tetragonal palladium monoselenide (PdSe) (No. 84), (312) facet | DFT (r2SCAN) | electron work function 5.11 eV
Y3Ge4 (Cmcm), (010) surface | r2SCAN+rVV10 | electron work function 3.25 eV
rhombohedral Ti$_2$CoAl$_3$ (No. 166), (02$\bar{2}$1) facet | DFT (r2SCAN) | electron work function 4.26 eV
orthorhombic NiPtSi (No. 62), (101) facet, spin polarisation off | DFT (r2SCAN) | electron work function 5.12 eV
rhombohedral Tm$_2$Rh$_3$Ge (No. 166), (11$\bar{2}$3) facet | DFT (r2SCAN) | electron work function 3.91 eV
orthorhombic YGe$_3$ (No. 63), (131) facet | DFT (r2SCAN) | electron work function 3.90 eV
rhombohedral Sc$_2$NH$_2$ (No. 166), (0001) facet | vdW-DF-cx | electron work function 3.97 eV
Ta2NbW4Re2 (I4/mmm), (109) surface | DFT (r2SCAN) | electron work function 4.79 eV
hexagonal Sc$_2$Co$_3$Ga (No. 194), (10$\bar{1}$1) facet | DFT (r2SCAN) | electron work function 3.27 eV
cubic Ta$_6$FeIr (No. 200), (211) facet | DFT (r2SCAN) | electron work function 4.11 eV
hexagonal Lu$_2$Co$_3$Ga (No. 194), (11$\bar{2}$2) facet | DFT (r2SCAN) | electron work function 3.68 eV
orthorhombic Sr$_2$Zn$_3$In$_5$ (No. 72), (021) facet | DFT (r2SCAN) | electron work function 3.76 eV
triclinic La$_5$NSe$_4$ (No. 2), ($\bar{1}$21) facet | DFT (r2SCAN) | electron work function 2.20 eV
monoclinic Fe$_2$Al$_2$Ge (No. 12), (20$\bar{1}$) facet | DFT (r2SCAN) | electron work function 4.44 eV
orthorhombic SmCoGe$_2$ (No. 71), (013) facet, spin polarisation off | DFT (r2SCAN) | electron work function 3.51 eV
hexagonal Ta$_2$MoS$_6$ (No. 193), (0001) facet | DFT (r2SCAN) | electron work function 6.13 eV
tetragonal PdAg$_2$ (No. 139), (105) facet | r2SCAN+rVV10 | electron work function 4.59 eV
tetragonal TiTaMo (No. 107), (110) facet | DFT (r2SCAN) | electron work function 4.65 eV
orthorhombic Ni$_3$GaGe$_4$Si (No. 44), (010) facet, spin polarisation off | DFT (r2SCAN) | electron work function 4.85 eV
K3Sc8S12 (P2/m), (001) surface | DFT (r2SCAN) | electron work function 1.34 eV
Cu5Mo4O12 (C2/m), (11-1) surface | DFT (r2SCAN) | electron work function 4.72 eV
orthorhombic dimolybdenum nitride (Mo$_2$N) (No. 63), (010) facet | DFT (r2SCAN) | electron work function 4.68 eV; vs experimental value: Mo2N (phase not stated): work function 5.33 eV
monoclinic Th$_2$Cr$_2$C$_3$ (No. 12), (111) facet, spin polarisation off | DFT (PBEsol) | electron work function 3.35 eV
tetragonal La$_2$NSe (No. 129), (103) facet | DFT (r2SCAN) | electron work function 2.36 eV